{"compound": "SiMe3Cl adsorbed on bare monoclinic HfO2(-111)", "system": "coverage 0.76 per nm², intact", "method": "r²SCAN+rVV10", "remark": "at best metastable, as a reacted form is lower in r2SCAN+rVV10", "net Bader charge of the adsorbate [e]": 0.02, "E_vac(after adsorption) − E_vac(before adsorption) [eV]": -0.86}
{"compound": "CH3C(C)N on the Al/Ni-terminated (110) surface of NiAl", "method": "rev-vdW-DF2", "net Bader charge of the adsorbate [e]": -2.14, "adsorbate-induced work function change, one adsorbate per 0.94 nm² [eV]": -0.47, "ω_max of the adsorbate (harmonic) [1/cm]": 3032}
{"compound": "SiH4(ads) on clean Cu(100)", "system": "coverage 0.99 per nm², intact", "method": "r²SCAN+rVV10", "remark": "at best metastable, as a reacted form is lower in r2SCAN+rVV10", "net Bader charge of the adsorbate [e]": -0.11, "adsorbate-induced work-function shift, Δφ [eV]": -0.15}
{"compound": "MeOH adsorbed on bare CoSi2(111), ending in a Si-Co-Si trilayer", "system": "coverage 0.91 per nm², intact", "method": "r²SCAN+rVV10", "net Bader charge of the adsorbate [e]": -0.05, "adsorbate-induced work-function shift, Δφ [eV]": -1.07}
{"compound": "cyclo-C(CHC)CH(O)CHCCCH adsorbed on Ru(10-11)", "method": "rev-vdW-DF2", "net Bader charge of the adsorbate [e]": -1.71, "adsorbate-induced work function change, one adsorbate per 0.93 nm² [eV]": -0.44, "ω_max of the adsorbate (harmonic) [1/cm]": 3024}
{"compound": "HCO adsorbed on Ru/Si-terminated CsCl-type RuSi(110)", "method": "rev-vdW-DF2", "net Bader charge of the adsorbate [e]": -0.36, "adsorbate-induced work function change, one adsorbate per 0.97 nm² [eV]": -0.16, "ω_max of the adsorbate (harmonic) [1/cm]": 2844}
{"compound": "EtOH adsorbed on Si0.5Ge0.5(100)-(2×1), with one Cl on each dimer atom", "system": "coverage 0.82 per nm², intact", "method": "r²SCAN+rVV10", "remark": "one random arrangement of the alloy", "net Bader charge of the adsorbate [e]": -0.01, "E_vac(after adsorption) − E_vac(before adsorption) [eV]": -0.45}
{"compound": "CC(O)CC(C)O* on Mo(321)", "method": "rev-vdW-DF2", "net Bader charge of the adsorbate [e]": -3.32, "adsorbate-induced work function change, one adsorbate per 1.11 nm² [eV]": 0.29, "ω_max of the adsorbate (harmonic) [1/cm]": 1376}
{"compound": "HF adsorbed on Ir(111), with a quarter layer of O in fcc hollows (2×2)", "system": "coverage 0.98 per nm², intact", "method": "r²SCAN+rVV10", "remark": "at best metastable, as a reacted form is lower in r2SCAN+rVV10", "net Bader charge of the adsorbate [e]": 0.01, "adsorbate-induced work-function shift, Δφ [eV]": -0.05}
{"compound": "Co(PF3) adsorbed on Co(0001)", "method": "rev-vdW-DF2", "remark": "a bond is so stretched that an adsorbate may be little more than its pieces; a ligand is bound by another atom than usual; some starts fell apart, so it may be short-lived", "net Bader charge of the adsorbate [e]": 0.00, "adsorbate-induced work function change, one adsorbate per 0.85 nm² [eV]": -0.22, "ω_max of the adsorbate (harmonic) [1/cm]": 799}
{"compound": "β-phase Si3N4(0001) with 6.0 NH2 and 6.0 NH per square nanometre and H2S adsorbed on it", "system": "coverage 0.67 per nm², intact", "method": "r²SCAN+rVV10", "net Bader charge of the adsorbate [e]": -0.05, "E_vac(after adsorption) − E_vac(before adsorption) [eV]": 0.45}
{"compound": "C2H2 adsorbed on clean Si(100)-(2×2), primitive cell, buckled dimers", "system": "coverage 0.85 per nm², intact", "method": "r²SCAN+rVV10", "remark": "some Bader basins are ill defined", "net Bader charge of the adsorbate [e]": -1.35}
{"compound": "cyclo-CCH2CH2CHCHCH2CH2CH adsorbed on Rh(211)", "method": "rev-vdW-DF2", "net Bader charge of the adsorbate [e]": -0.22, "adsorbate-induced work function change, one adsorbate per 1.07 nm² [eV]": -1.03, "ω_max of the adsorbate (harmonic) [1/cm]": 2985}
{"compound": "Ta(CH3)NCl2 adsorbed on N-terminated ε-TaN(10-11)", "method": "rev-vdW-DF2", "net Bader charge of the adsorbate [e]": -0.98, "adsorbate-induced work function change, one adsorbate per 1.12 nm² [eV]": 0.11, "ω_max of the adsorbate (harmonic) [1/cm]": 2992}
{"compound": "BF3 adsorbed on amorphous Al2O3 with 7.2 OH per nm²", "system": "coverage 0.90 per nm², intact", "method": "r²SCAN+rVV10", "remark": "one small patch, and a learned potential made the glass; the surface is metastable, as it has a lower form; a bond of the surface opens", "net Bader charge of the adsorbate [e]": -0.10, "E_vac(after adsorption) − E_vac(before adsorption) [eV]": 0.30}
{"compound": "Pt(CH2)(CH3)(cod) adsorbed on Si-terminated PtSi(011) (axes b < a < c)", "system": "cod: 1,5-cyclooctadiene", "method": "rev-vdW-DF2", "net Bader charge of the adsorbate [e]": -2.04, "adsorbate-induced work function change, one adsorbate per 1.58 nm² [eV]": -0.82, "ω_max of the adsorbate (harmonic) [1/cm]": 3049}
{"compound": "Mo(CO)6 adsorbed on hydroxylated wurtzite ZnO(10-10), with 3.0 terminal OH, 3.0 bridging OH and 3.0 H2O per nm²", "system": "coverage 0.75 per nm², intact", "method": "r²SCAN+rVV10", "net Bader charge of the adsorbate [e]": -0.02, "E_vac(after adsorption) − E_vac(before adsorption) [eV]": 0.05}
{"compound": "CH2C(C)CH adspecies on the Si termination of tetragonal MoSi2(112)", "method": "rev-vdW-DF2", "remark": "the surface itself rearranges", "net Bader charge of the adsorbate [e]": -2.99, "adsorbate-induced work function change, one adsorbate per 1.24 nm² [eV]": -0.19, "ω_max of the adsorbate (harmonic) [1/cm]": 3035}
{"compound": "CHCHCHC adsorbed on Si-terminated TiSi(210) (axes b < c < a)", "method": "rev-vdW-DF2", "net Bader charge of the adsorbate [e]": -2.21, "adsorbate-induced work function change, one adsorbate per 0.97 nm² [eV]": -0.38, "ω_max of the adsorbate (harmonic) [1/cm]": 3066}
{"compound": "Si2H6 adsorbed on the clean C54 TiSi2(001) surface", "system": "coverage 0.64 per nm², intact", "method": "r²SCAN+rVV10", "remark": "partly dissociated, with a bond stretched by over 18%; the thin slab distorts; the surface is metastable, as it has a lower form; at best metastable, as a reacted form is lower in r2SCAN+rVV10; some Bader basins are ill defined", "net Bader charge of the adsorbate [e]": -1.05}
{"compound": "atomic O adsorbed on bare tetragonal SrTiO3(001), SrO-ended", "system": "coverage 0.83 per nm²", "method": "r²SCAN+rVV10", "remark": "the real surface's reconstruction is left out", "net Bader charge of the adsorbate [e]": -0.75, "E_vac(after adsorption) − E_vac(before adsorption) [eV]": 0.44, "magnitude of the net Hirshfeld spin moment on the adsorbate [μB]": 0.00}
{"compound": "SiClI on the Ni/Si-terminated (111) surface of NiSi", "method": "rev-vdW-DF2", "remark": "the surface itself rearranges; a bond is so stretched that an adsorbate may be little more than its pieces; some starts fell apart, so it may be short-lived", "net Bader charge of the adsorbate [e]": -0.32, "adsorbate-induced work function change, one adsorbate per 1.16 nm² [eV]": 0.10, "ω_max of the adsorbate (harmonic) [1/cm]": 503}
{"compound": "iPrOH adsorbed on bare InP(110)", "system": "coverage 0.68 per nm², intact", "method": "r²SCAN+rVV10", "net Bader charge of the adsorbate [e]": 0.00, "E_vac(after adsorption) − E_vac(before adsorption) [eV]": -0.55}
{"compound": "ZnEt2 adsorbed on bare In0.5Ga0.5As(110)", "system": "coverage 0.51 per nm², intact", "method": "r²SCAN+rVV10", "remark": "the alloy is an ordered stand-in", "net Bader charge of the adsorbate [e]": 0.00, "E_vac(after adsorption) − E_vac(before adsorption) [eV]": -0.29}